Within r²SCAN, a Ga atom (bonded to 4 O; 3.63 Å from the defect) at an O vacancy (charge 0; the missing O was bonded to 1 In and 2 Ga; nearest metals Ga at 1.7 Å, In at 1.9 Å, Ga at 2.4 Å, In at 3.3 Å and Ga at 3.4 Å) in amorphous InGaZnO4 generated with a cooling rate of 3 K/ps (remark: such values missed their lab check; a learned potential made the glass) is found to have a ⁷¹Ga quadrupolar coupling constant C_Q of 18.0 MHz and an asymmetry ηQ of the quadrupole coupling tensor of 0.60.